DFT results

Pt(O2CH) + rearranged O2CH⁺ + 2e⁻ channel in the electron ionization of gas-phase Pt(O2CH)2 by B2GP-PLYP-D3(BJ)//ωB97X-D3(BJ) (remark: not checked against measurements) -> thermochemical threshold Eth(0 K) 12.20 eV
CH3CH2CH2CH2* → CH3CH2CHCH2* + H* on Ru(10-15) by harmonic transition-state theory on r²SCAN+rVV10//rev-vdW-DF2 (remark: the same calculation in rev-vdW-DF2 missed its lab check on barriers) -> log₁₀ of the forward rate constant kf (s⁻¹) at 200 °C 13.0, log₁₀ of the forward rate constant kf (s⁻¹) at 300 °C 13.1, log₁₀ of the forward rate constant kf (s⁻¹) at 400 °C 13.1, log10(k_rev/s⁻¹) at 300 °C, per site at unit coverages 5.9
(1 0 0) antiphase boundary with Al excess and displacement vector 1/2[1 -1 1] in CsCl-structured OsAl by r²SCAN -> excess volume per area (against the perfect crystal with as many atoms) -0.16 Å, closest Al-Al approach 2.66 angstrom, minimum Al-Os distance 2.50 angstrom, closest Os-Os approach 2.99 angstrom
clean Si(001)-(2×1) apart from the reaction site, reaction GeH2* → GeH* + H* (decomposition of an adsorbed fragment; the group's H moves to a surface Si atom that is bonded to its site) bridging neighbouring atoms of two dimers in one row (Si and Si), lateral cell area of 2.36 nm² by transition-state theory on r²SCAN+rVV10 (remark: this method missed its lab check on barriers; a state with two lone dangling bonds may have a lower, spin-polarized form) -> log10 of k in 1/s for the activated step at a temperature of 400 °C 7.4, log10 of k in 1/s for the activated step at a temperature of 600 °C 8.7, log10 of k in 1/s for the activated step at a temperature of 800 °C 9.6, log10 of k in 1/s for the activated step at a temperature of 1000 °C 10.1
solid Ga(C5H10NOS)(Et)2 (C5H10NOS has SMILES CCN(CC)C(=O)[S-]), molecular crystal, P21/c symmetry, primitive-cell Z = 4, hypothetical structure with the In analogue as template by rev-vdW-DF2 -> average gallium–sulfur bond length 2.386 angstrom, average gallium–carbon bond length 1.989 angstrom, minimum intermolecular C–H distance 2.63 angstrom, minimum intermolecular S–O distance 3.15 angstrom, closest intermolecular H···H contact 2.16 angstrom, minimum intermolecular Ga–O distance 2.09 angstrom
InGaZnO4 in the R3m structure with 25% Lu occupancy of the In positions (dopant density 3.1×10²¹ cm⁻³), gallium and zinc occupying different crystal layers, neutral dopant superlattice, r2SCAN cell parameters of the undoped host, SOC excluded by TASK on r²SCAN geometries (remark: not checked against measurements) -> doped-to-undoped conduction band velocity ratio at the filling level for one electron per dopant, corrected for supercell band folding 0.99, unfolded conduction band (CB) weight at the Fermi level for an electron density equal to the dopant density 95 %, Lu character of the conduction band at the Fermi level corresponding to one electron per dopant 1.7 %, projected weight of the undoped conduction band on the atom to be replaced, at the level one electron per dopant would reach 5.8 %
CO2 adsorbed on amorphous HfO2 with 6.7 OH per nm², coverage 0.84 per nm², intact by r²SCAN+rVV10 (remark: one small patch, and a learned potential made the glass; at best metastable, as a reacted form is lower in r2SCAN+rVV10) -> Bader charge on the adsorbate (net, positive for electron loss) -0.03 e, vacuum-level change caused by the adsorbate 0.02 eV
In3Pt2 [P-3m1], at the r2SCAN equilibrium geometry by PBEsol + Boltzmann transport with a constant mean free path (remark: the same calculation in r2SCAN missed its lab check) -> 295 K ordinary Hall coeff. (low field, B along a, − for electrons, + for holes) 4.33 ×10⁻¹⁰ m³/C, RH (ordinary, B → 0, B ∥ c, T = 295 K, negative if electron-like) 4.65 ×10⁻¹⁰ m³/C, direction-averaged ordinary low-field Hall coefficient RH at 295 K (negative for electrons) 4.43 ×10⁻¹⁰ m³/C
TiSi [Pnma], suspended 0.45 nm diameter [010]-oriented nanowire, 4 atoms/cell, cell formula Ti2Si2 by PBEsol on rescaled r²SCAN geometries (remark: a lower magnetic state may have been missed) -> g(EF), electronic density of states per atom at the Fermi level 0.595 states/(eV atom)
a 5-layer stack of WS2 in AbA CaC BcB CaC AcA stacking, sites lettered from the bottom, anions in capitals by HSE06 on r²SCAN+rVV10 geometries (remark: not checked against measurements) -> site-averaged electrostatic potential difference φ_2 − φ_1 (layers indexed bottom to top) 54.7 mV, site-averaged electrostatic potential difference φ_3 − φ_2 (layers indexed bottom to top) 49.5 mV, site-averaged electrostatic potential difference φ_4 − φ_3 (layers indexed bottom to top) -49.6 mV, site-averaged electrostatic potential difference φ_5 − φ_4 (layers indexed bottom to top) -6.7 mV
bare (111)-oriented iridium surface, Hf atom (bonded to 4 I, and to 4 Ir of the surface) of intact adsorbed HfI4, θ = 0.98 nm⁻² by r²SCAN+rVV10 (remark: partly dissociated, with a bond stretched by over 18%; at best metastable, as a reacted form is lower) -> smallest bonded Hf–I distance 2.82 angstrom, longest Hf–I bond length 3.33 angstrom, d_min(Hf_ads–Ir_surf) 2.45 angstrom, d_max(Hf–Ir) to the surface 3.19 angstrom, height above the topmost non-hydrogen atom of the adsorbate-free surface 2.2 angstrom
gas-phase addition reaction of MoO2Cl2 with NH3 giving Mo(NH2O)(OH)Cl2 by PW6B95-D3(BJ)//ωB97X-D3(BJ) (remark: not checked against measurements) -> ΔHr(T = 298 K) 182.8 kJ/mol
the aqueous cleavage of the Si-Si bond of SiH(SiH3)(OH)-SiH3 (a cluster model of silicon) by OH⁻, 3 further explicit waters, etchant at 1 mol/L, associative path by r²SCAN-D4/SMD//B3LYP-D4 (remark: this method missed its lab check) -> relative free energy of the product complex (PC) at 25 °C, with the sum of the isolated reactants set to zero -97.3 kJ/mol
electron-impact ion-pair formation from gas-phase AlBr3(C2H4) giving AlBr2(C2H4)⁺ and Br⁻ by ωB97M-V//ωB97X-D3(BJ) (remark: not checked against measurements) -> thermochemical threshold Eth(0 K) 7.43 eV
anatase (TiO2), Ge_Ti defect by HSE -> nearest-neighbor Ge-O distance (charge state +2) 1.79 angstrom, off-center displacement of Ge (charge state +2) 0.26 angstrom, nearest-neighbor Ge-O distance (charge state 0) 1.89 angstrom, off-center displacement of Ge (charge state 0) 0.01 angstrom
polar orthorhombic (Pca21) HfO2 with Al on 12.5% of the cation sites and compensating vacancies on 3.12% of the O sites, (001) film at 0% biaxial strain, one quasi-random Hf28Al4O62 cell by LDA (remark: not checked against measurements; a more distorted form of the stress-free polar phase is lower) -> one third of the trace of the static dielectric tensor at fixed strain 22.4, clamped out-of-plane dielectric constant of the film (static) 25.3, average ion-clamped dielectric constant ε∞ 4.91, static dielectric constant along the long a axis at fixed strain 18.5, εb at fixed strain (static) 23.4, static dielectric constant along the polar c axis at fixed strain 25.3